Calculated properties

## NaGe3P3 [Pmc21]
r2SCAN results
stiffness coefficient c11: 133 GPa
stiffness coefficient c12: 9.2 GPa
stiffness coefficient c13: 18.2 GPa
stiffness coefficient c22: 44.0 GPa
stiffness coefficient c23: 18.8 GPa
stiffness coefficient c33: 51.0 GPa